1. amorphous HfO2 film surface with an areal OH density of 6.7/nm², reaction Hf(NMe2)4 → HfC8H24N4(H)* (in which the surface's O-H bond parts, with what it took from the surface in brackets; Hf(NMe2)4 = tetrakis(dimethylamido)hafnium) at a full inhibitor layer of 1,2-ethanedithiol (bound by ethanedithiol + OH* → C2H5S2* + H2O; 3.3 per nm²), less one molecule per cell,, 1.19 nm² cell, gas at 10 Pa: transition-state theory on ωB97M-V//r²SCAN+rVV10 (remark: not checked against measurements; from a constrained structure, not a true saddle; one patch of a glass that a learned potential made; the product can fall back, so it assumes a further step that takes 1 s; with estimated vibrations) log10 of net reaction events per site per second at 150 °C, disregarding competing reactions 0.4, log10 of net reaction events per site per second at 250 °C, disregarding competing reactions -3.6, log10 of net reaction events per site per second at 350 °C, disregarding competing reactions -6.4